First-principles data

| Crystal | Space group | Functional | Remark | Density of states N(E) averaged over approximately EF ± 0.2 eV [states/eV per atom] |
|---|---|---|---|---|
| Nb2AsP | Imm2 | DFT (PBE) | doubtful | 0.183 |
| Ge2ZrNbO6 | Pmm2 | DFT (PBEsol) | - | 0.217 |